Within DFT-r2SCAN, HfZr₃C (Pm3̄m, #221) (at the lattice parameters of HfZr₃O) is found to have a density of states within about 0.2 eV of the Fermi level of 1.036 states/eV per atom, a Drude plasma energy (mean over directions) of 4.097 eV and a resistivity times mean free path, ρλ (mean over directions) of 10.88 10⁻¹⁶ Ω m².

SrSnAs (Cmcm, #63) was studied in optB86b-vdW (remark: doubtful), where its density of states within about 0.2 eV of the Fermi level equals 0.383 states/eV per atom.

SrAgP (P6̄m2, #187) was studied in DFT-PBEsol, where its density of states within about 0.2 eV of the Fermi level equals 0.202 states/eV per atom, its mean Fermi velocity equals 3.586 10⁵ m/s, its shear modulus (Hill average) equals 35.63 GPa, its Young's modulus (Hill average) equals 90.16 GPa, its elastic constant C11 equals 140.8 GPa and its elastic constant C12 equals 59.89 GPa.

Within DFT (LDA), Ti₂Ru₃RhAl₂ (I4̄m2, #119) is found to have a density of states within about 0.2 eV of the Fermi level of 0.490 states/eV per atom.

La₂ScZrP₄ (P2/m, #10) was studied in DFT-r2SCAN, where its density of states within about 0.2 eV of the Fermi level equals 0.238 states/eV per atom.

Cu₂IrMg (P4/mmm, #123) was studied in DFT-PBEsol, where its density of states within about 0.2 eV of the Fermi level equals 0.537 states/eV per atom, its mean Fermi velocity equals 5.013 10⁵ m/s, its shear modulus (Hill average) equals 65.11 GPa, its Young's modulus (Hill average) equals 172.5 GPa, its elastic constant C11 equals 214.9 GPa and its elastic constant C12 equals 122.8 GPa.

Fe₆TlGe (P4/mmm, #123) was studied in DFT-r2SCAN, where its density of states within about 0.2 eV of the Fermi level equals 0.497 states/eV per atom, its spin polarisation near the Fermi level equals -16.72 % and its largest spin moment on one atom equals 2.786 μB.

ScZrN₂ (P4/mmm, #123) (uniaxially strained by -1.5% along [110], zero transverse strain) was studied in LAK, where its density of states within about 0.2 eV of the Fermi level equals 0.215 states/eV per atom, its mean Fermi velocity equals 8.926 10⁵ m/s, its energy relative to the unstrained cell equals 5.273 meV/atom and its uniaxial stress, positive in tension equals -7.783 GPa.

indium(I) selenide (In₂Se) (P3̄m1, #164) was studied in DFT-HSE06, where its density of states within about 0.2 eV of the Fermi level equals 0.258 states/eV per atom and its mean Fermi velocity equals 8.701 10⁵ m/s.

Within HSE12s, Sn3Ge2C (I-4m2) (-2% uniaxial strain along [001]) is found to have a density of states within about 0.2 eV of the Fermi level of 0.043 states/eV per atom, an energy relative to the unstrained cell of 2.551 meV/atom and a uniaxial stress, positive in tension of -1.741 GPa.

HfTa₂NbC₄ (Pmm2, #25) was studied in DFT-PBEsol, where its density of states within about 0.2 eV of the Fermi level equals 0.324 states/eV per atom, its shear modulus (Hill average) equals 224.5 GPa, its Young's modulus (Hill average) equals 543.9 GPa, its Poisson's ratio (Hill average) equals 0.211, its longitudinal speed of sound in a polycrystal equals 6.981 km/s and its transverse speed of sound in a polycrystal equals 4.224 km/s.

YTiS (P4/nmm, #129) was studied in DFT (LDA), where its density of states within about 0.2 eV of the Fermi level equals 1.111 states/eV per atom, its spin polarisation near the Fermi level equals -19.76 % and its largest spin moment on one atom equals 0.162 μB.

Within DFT-HSE06, YCu₃B₂ (P6/mmm, #191) is found to have a density of states within about 0.2 eV of the Fermi level of 0.343 states/eV per atom.

Within DFT-PBEsol, L12 FePd₃ (Pm3̄m, #221) is found to have a density of states within about 0.2 eV of the Fermi level of 0.888 states/eV per atom, a spin polarisation near the Fermi level of -51.55 % and a largest spin moment on one atom of 3.324 μB. When it is measured, the ordered moment is 3.1 μB (Cu3Au type, for Fe, atomically ordered, neutron diffraction).

molybdenum triboride (MoB₃) (R3̄m, #166) ((0001)-plane biaxial strain: +2.4%) was studied in SCAN, where its density of states within about 0.2 eV of the Fermi level equals 0.111 states/eV per atom.

Within DFT-HSE06, Sc₃IrGa₂AlGe₂ (Amm2, #38) is found to have a density of states within about 0.2 eV of the Fermi level of 0.214 states/eV per atom.

PdGe₂ (Pnnm, #58) was studied in DFT-PBEsol, where its density of states within about 0.2 eV of the Fermi level equals 0.342 states/eV per atom, its Drude plasma energy (mean over directions) equals 5.217 eV and its resistivity times mean free path, ρλ (mean over directions) equals 13.69 10⁻¹⁶ Ω m².

SrMgCu2Cd2 (P-3m1) was studied in DFT-PBEsol, where its density of states within about 0.2 eV of the Fermi level equals 0.436 states/eV per atom, its shear modulus (Hill average) equals 21.79 GPa, its Young's modulus (Hill average) equals 57.31 GPa, its elastic constant C11 equals 102.2 GPa, its elastic constant C12 equals 53.66 GPa and its elastic constant C13 equals 30.38 GPa.

Hf3C2 (R3m) was studied in DFT-HSE06, where its density of states within about 0.2 eV of the Fermi level equals 0.458 states/eV per atom.

Within DFT-r2SCAN, SrAuZn₂Ge (I4mm, #107) is found to have a density of states within about 0.2 eV of the Fermi level of 0.290 states/eV per atom, a Drude plasma energy (mean over directions) of 5.425 eV, a Drude plasma energy (in the basal plane) of 4.883 eV, a Drude plasma energy (along c) of 6.372 eV, a resistivity times mean free path, ρλ (mean over directions) of 15.45 10⁻¹⁶ Ω m² and a resistivity times mean free path, ρλ (in the basal plane) of 17.06 10⁻¹⁶ Ω m².

Within DFT-PBEsol, ordered PtSi₀.₇₅Ge₀.₂₅ (Pm, #6) (ε_[001] = -3%, uniaxial) is found to have a density of states within about 0.2 eV of the Fermi level of 0.231 states/eV per atom, an energy relative to the unstrained cell of 7.813 meV/atom and a uniaxial stress, positive in tension of -5.419 GPa.

Within DFT (LDA), ScZrP2 (I41/amd) is found to have a density of states within about 0.2 eV of the Fermi level of 0.356 states/eV per atom.

VTi₂Se₆ (R3̄, #148) was studied in DFT-PBEsol, where its density of states within about 0.2 eV of the Fermi level equals 0.513 states/eV per atom, its spin polarisation near the Fermi level equals 60.14 % and its largest spin moment on one atom equals 1.433 μB.

NbNi2Si3 (P-4m2) (on the lattice of VNi2Si3) was studied in r2SCAN+rVV10, where its density of states within about 0.2 eV of the Fermi level equals 0.410 states/eV per atom.

Within AM05, Sc₂ZrIn (P4/mmm, #123) is found to have a density of states within about 0.2 eV of the Fermi level of 0.964 states/eV per atom and a mean Fermi velocity of 2.801 10⁵ m/s.

Within DFT (LDA), SnGeSi (C2/m, #12) ((100) biaxial strain, ε∥ = -2.4%, ε⊥ = 0) is found to have a density of states within about 0.2 eV of the Fermi level of 0.028 states/eV per atom, an energy relative to the unstrained cell of 15.63 meV/atom and a mean in-plane stress, positive in tension of -4.499 GPa.

BaCdSn (P6₃/mmc, #194) was studied in r2SCAN+SOC, where its density of states within about 0.2 eV of the Fermi level equals 0.160 states/eV per atom.

Within r2SCAN+rVV10, CaZnCu (P4/nmm, #129) is found to have a density of states within about 0.2 eV of the Fermi level of 0.470 states/eV per atom.

Within mBEEF, HgZnSn₂Bi₄ (I4̄, #82) is found to have a density of states within about 0.2 eV of the Fermi level of 0.131 states/eV per atom.

Within DFT-PBEsol, Nb5Pd (Cmmm) (+1% biaxial strain in the (010) plane) is found to have a density of states within about 0.2 eV of the Fermi level of 0.849 states/eV per atom, an energy relative to the unstrained cell of 2.734 meV/atom and a mean in-plane stress, positive in tension of 2.656 GPa.

Au₅In (P6̄2m, #189) was studied in DFT-HSE06, where its density of states within about 0.2 eV of the Fermi level equals 0.264 states/eV per atom.

W₃Ti (Pmm2, #25) was studied in r2SCAN+rVV10+SOC (remark: doubtful), where its density of states within about 0.2 eV of the Fermi level equals 0.808 states/eV per atom.